DFT results

| Compound | System | Functional | Remark | Result |
|---|---|---|---|---|
| isolated neutral He–Te atom pair | most stable electronic state found, E = 0 for the dissociated atoms | scalar-relativistic ωB97M-V | not checked against measurements | interaction energy at a separation of 0.1 Å 6964.3 eV; interaction energy at a separation of 0.125 Å 4812.6 eV; interaction energy at a separation of 0.15 Å 3514.9 eV; interaction energy at a separation of 0.2 Å 2099.3 eV; interaction energy at a separation of 0.25 Å 1354.9 eV; interaction energy at a separation of 0.3 Å 905.7 eV |
| hydroxylated monoclinic HfO2(-111), with 2.3 terminal OH and 2.3 bridging OH per nm² | surface O atom (bonded to H, and to C of the adsorbate; 2.1 Å above the adsorbate-free surface's top heavy atom) beside reacted CO2 (turned into CHO3 (with OH from the slab, on Hf)), coverage 0.76 per nm² | HSE06 ΔSCF on r2SCAN+rVV10 geometries | its lab check passed, but had no case like this; other products may be lower | O 1s core ionization energy (relative to the vacuum level of the surface with no adsorbate, calibrated using one experimental peak) 539.45 eV; O 1s core-level shift with respect to the substrate line 4.26 eV |